Calculated properties

- polar orthorhombic HfO2 in Pca2_1, no. 29, N-for-O substitution (NO), on the O site with 4 Hf neighbours at a mean 2.18 Å, net spin 0 μB at charge +5 and 1 μB at charge +4, in a metastable form at charge +4: r²SCAN (remark: it has rearranged away from the named sites; one charge is never the lowest (negative U); an unsure charge correction; the carrier changes its orbital on the way; one vibration describes it poorly; a lower structure may be missing; from an extrapolated curve; such barriers missed their lab check, and real ones can be far lower) classical electron-capture energy barrier from the crossing of the configuration-coordinate curves, initial charge +5 0.01 eV
- amorphous phase of In-Ga-Zn-O with 5:1:3 cation stoichiometry, H atom (of a hydroxyl; nearest O at 0.997 and 1.72 Å; its O has Zn at 2.02 Å (which has 4 O), Zn at 2.03 Å (4 O), Zn at 2.08 Å (4 O)) at interstitial H (charge +1; as a hydroxyl; nearest metals Zn at 2.3 Å, Zn at 2.4 Å, Zn at 2.6 Å, In at 2.8 Å and Zn at 3.0 Å): LAK on r2SCAN geometries (remark: such values missed their lab check, which had only other elements; a learned potential made the glass) ²H QCC (C_Q) 0.200 MHz, quadrupole asymmetry parameter η 0.03
- solid Cr(C13H15)2 (C13H15 has SMILES CC(C)(C)[c-]1ccc2ccccc21), molecular crystal, space group P21/c, 2 formula units per primitive cell: r2SCAN+rVV10//rev-vdW-DF2 (remark: the same calculation in rev-vdW-DF2 missed its lab check on differences between like compounds) static sublimation energy without vibrational contributions 149.4 kJ mol⁻¹, heat of sublimation at 298 K 145.5 kJ mol⁻¹
- Ru in P6_3/mmc, no. 194, H-O interstitial pair, 96-site supercell, 2.44 Å apart, sharing 2 host neighbours, H beside 6 Ru, O beside 4 Ru: r²SCAN (remark: not checked against measurements) binding energy (positive for attraction) -0.108 eV
- Co_5 adsorbed on Cl-covered α-cristobalite SiO2(101) (4.9 Cl/nm²), lowest form found, unreacted with the surface: rev-vdW-DF2 (remark: the same calculation in r2SCAN+rVV10 missed its lab check; an atom lies within the surface; includes the cost of raising sunken adatoms to the surface; rests on an intact structure that is metastable against reacting with the surface; a cluster changed between flat and heaped in this method; the flat form may be barely stable, or a saddle; the heaped form may be barely stable, or a saddle) cluster binding energy per atom vs. separated adatoms on the surface (positive = bound) 1.56 eV
- protonolysis reaction Ga(CH3)3 + (CH3)3CNH2 → Ga((CH3)3CNH)(CH3)2 + CH4 in the gas phase: ωB97X-D3(BJ) d(Ga–N) of the new bond in the first product 1.83 Å, Ga–N Mayer bond order in the first product (new bond) 1.18, q_Hirshfeld(Ga) in product 1 0.50 e, H-C distance (new bond, second product) 1.10 Å, H–C Mayer bond order in the second product (new bond) 1.00
- single In adatom on clean RuAl(110): transition-state theory on r2SCAN+rVV10 with rev-vdW-DF2's prefactor (remark: this method missed its lab check on barriers; the program warned about an electronic state; the slab's magnetism may be an artefact) surface-diffusion hop rate per path, second-lowest-barrier direction, 25 °C 12 s⁻¹, surface-diffusion hop rate per path, second-lowest-barrier direction, 100 °C 2200 s⁻¹, surface-diffusion hop rate per path, second-lowest-barrier direction, 250 °C 880000 s⁻¹, surface-diffusion hop rate per path, second-lowest-barrier direction, 400 °C 2.4e+07 s⁻¹
- hydrogenated amorphous silicon, with 10% H (modelled as H12Si108), reaction Si-Si + CH3OH → Si-OCH3 + H-Si of one molecule with one Si-Si bond, at one 2.36 Å bond picked as typical, with the attacked Si bonded to 4 Si, and the leaving Si to 4 Si at angles of 88°, 102° and 111° to the bond: transition-state theory on r2SCAN+rVV10 (remark: not checked against measurements; a learned potential made the glass; the highest of 3 saddles; no tunnelling or back reaction) common logarithm of the preexponential factor A in s⁻¹ (T = 25 °C, zero-point contribution included) 14.5, log10 of the rate constant in s⁻¹ from the pre-reaction complex at 400 °C -9.5, common logarithm of the preexponential factor A in s⁻¹ (T = 400 °C, zero-point contribution included) 13.1, log10 of the rate constant in s⁻¹ from the pre-reaction complex at 900 °C -0.3, common logarithm of the preexponential factor A in s⁻¹ (T = 900 °C, zero-point contribution included) 12.6
- ordered Hf0.5Zr0.5O2 in Cmmm, no. 65, Mn in an interstitial position (Mn(i)): HSE (remark: a lower state may be missing; a charge may not be stable; the carriers may be the host's own; a further charge may be stable; this method missed its lab check) upper limit of the stable charge-state range 5 e
- adsorbed CH3 on the mixed Al/Ni-terminated (110) surface of NiAl with an ethylcyclopentadienyl (EtCp) precoverage of 3.0 per nm², 1.64 nm² cell: RPBE//rev-vdW-DF2 (remark: the same calculation in rev-vdW-DF2 missed its lab check on clean surfaces) ΔE_ads (negative for stable adsorption) -1.56 eV
- amorphous phase of In-Ga-Zn-O with 3:1:2 cation stoichiometry, O atom (bonded to 1 In and 3 Zn; to 1 In and 4 Zn without the defect; 2.74 Å from the defect) at an O vacancy with one H 2.8 Å away (charge -1; as H on metal; the missing O was bonded to 2 In, 1 Ga and 1 Zn; the metals nearest to the vacant site are In at 1.5 Å, In at 2.1 Å, Zn at 2.2 Å, Ga at 2.2 Å and Ga at 3.4 Å): r²SCAN (remark: such values missed their lab check; a learned potential made the glass; metals trap two of the electrons, and in HSE06 such forms are almost never as stable as charge +1) nuclear quadrupole coupling constant C_Q of ¹⁷O -2.03 MHz, quadrupole asymmetry parameter η 0.77
- isolated Pt(ads) at step B (triangular microfacet) of Ag(111): GGA-PBEsol (remark: the same calculation in r2SCAN+rVV10 missed its lab check on barriers; the adatom is metastable, as it's lower once it enters or rearranges the surface) upper-terrace diffusion barrier (hopping) 0.042 eV, step-edge diffusion barrier (hopping along the step's foot) 0.568 eV, hopping barrier for interlayer transport down the step, measured from the upper-edge site 0.862 eV, ESB for a descending hop (descent transition state relative to terrace transition state) 0.742 eV, Ea for step descent by exchange (initial state at the upper step edge) 0.005 eV, Ehrlich-Schwoebel (ES) barrier, exchange mechanism, as descent saddle minus terrace saddle -0.114 eV
- Si0.5Ge0.5(100)-(2×1), with one Cl on each dimer atom, one impact of a neutral 50 eV Ar atom, incident along the normal, on a line that passes 1.58 Å from Cl 1.9 Å above the top and 1.82 Å from Si 2.5 Å below the top, slab at 0 K, at the moment of the greatest force on the projectile: r²SCAN (remark: not checked against measurements; one trajectory, not a mean) potential energy relative to the slab at rest and the projectile at infinity 28.07 eV
- reaction CH3C(CH2)CH2* → tmm* + H* on Al/Cu-terminated η2-CuAl(001) (axes b < c < a), tmm: trimethylenemethane: rev-vdW-DF2 (remark: this method missed its lab check; the barrier may be too low, as DFT didn't follow the whole path) activation barrier relative to the adsorbed reactant 0.90 eV
- amorphous SnO2, reaction Sn-O + CH3OH → Sn-OCH3 + H-O of one molecule with one Sn-O bond, at one 2.11 Å bond picked as typical, with the attacked Sn bonded to 6 O, and the leaving O to 3 Sn at angles of 104° and 104° to the bond: r2SCAN+rVV10 (remark: this method missed its lab check on reaction energies; a learned potential made the glass; other bonds change too; the search is unsure in glasses with a metal; the molecule falls apart with no barrier; includes a lasting rearrangement of the glass) reaction energy relative to the gas-phase molecule and the pristine glass (negative = exothermic) 3.43 eV
- monoclinic (P21/c) Hf0.75Zr0.25O2 with Ga on 6.25% of the cation sites and compensating vacancies on 1.56% of the O sites, stress-free, one quasi-random Hf23Zr7Ga2O63 cell: HSE06 on r2SCAN+rVV10 geometries (remark: not checked against measurements) energy above the polar orthorhombic phase (Pca2_1) -65.7 meV per formula unit
- SiH3 adsorbed on Si-terminated MnP-type RhSi(011) (axes b < a < c) precovered with 12.6 Si per nm², 1.58 nm² cell: rev-vdW-DF2 (remark: the search may have missed a lower arrangement of the layer) nearest-neighbor distance from adsorbate Si to surface Si 2.36 Å, d_max(Si-H) within the adsorbate 1.50 Å
- amorphous phase of In-Ga-Zn-O with 4:1:1 cation stoichiometry, Zn atom (bonded to 5 O; to 4 O without the defect; 3.95 Å from the defect) at an O vacancy holding one H (charge +1; as H on metal; the missing O was bonded to 2 In, 1 Ga and 1 Zn; nearest metals Ga at 1.9 Å, In at 2.3 Å, Zn at 2.5 Å, In at 2.7 Å and In at 3.9 Å): LAK on r2SCAN geometries (remark: such values missed their lab check; a learned potential made the glass) QCC C_Q for Zn-67 15.9 MHz
- bilayer of BiTeI (Te-Bi-I from the bottom) on BiTeI (I-Bi-Te from the bottom) in AcB AcB stacking, sites lettered from the bottom, anions in capitals: r2SCAN+rVV10 (remark: not checked against measurements) valence band maximum at the Γ point with respect to the top-surface vacuum level -5.735 eV, layer 1 contribution to the VBM (layers counted from the bottom) 50 %, layer 2 contribution to the VBM (layers counted from the bottom) 50 %, energy of the conduction band bottom at the zone centre with the top-side vacuum level set to zero -4.359 eV, proportion of the conduction-band-edge state localised in layer 1 from the bottom 50 %, proportion of the conduction-band-edge state localised in layer 2 from the bottom 50 %
- Hf in P6_3/mmc, no. 194, Mg dissolved: PBEsol on r2SCAN geometries (remark: the same calculation in r2SCAN missed its lab check on differences between solutes) equilibrium Ea for diffusion via vacancies, from the ground-state site 3.22 eV
- Sb on the Si site at the tetragonal MoSi2(110)/N-terminated wurtzite AlN(000-1) coincidence interface, most stable site, one solute atom per 0.71 nm², matched at 4:9 surface cells, rotated by 0.1°, AlN strained by -2.8% and -3.1%: r²SCAN (remark: an idealized interface, with no sites tried inside the AlN) smallest Sb-N spacing around the Sb solute 2.11 Å, smallest Sb-Mo spacing around the Sb solute 2.72 Å, smallest Sb-Si spacing around the Sb solute 2.79 Å, q_Bader of the Sb solute 0.20 e, Voronoi volume of the Sb solute 18.1 Å^3
- bare TiO2 anatase (101) surface, Si atom (bonded to 2 H and 2 I) of intact adsorbed SiH2I2, coverage 0.86 per nm²: PBEsol ΔSCF on r2SCAN+rVV10 geometries (remark: not checked against measurements; at best metastable, as a reacted form is lower) Si 2p3/2 CLS (reference: Si bonded to 2 H and 2 I in SiH2I2 gas) -0.56 eV
- oxidative addition of CH3CH2I at the Ir centre of Ir(Me-amd)(CO) in the gas phase to yield Ir(Me-amd)(C2H5)I(CO), Me-amd: N,N'-dimethylacetamidinate: ωB97X-D3(BJ) ΔSr(T = 298 K, P = 1 bar) -193.9 J/(mol K), ZPE correction to ΔH_rxn 5.0 kJ mol⁻¹
- reaction IrCp(CO)2* → IrCp(CO)* + CO* on Ir(111): r2SCAN+rVV10//rev-vdW-DF2 (remark: the same calculation in rev-vdW-DF2 missed its lab check; an adsorbate's ring lies on the surface, and has nearly left its metal) activation barrier relative to the adsorbed reactant 0.30 eV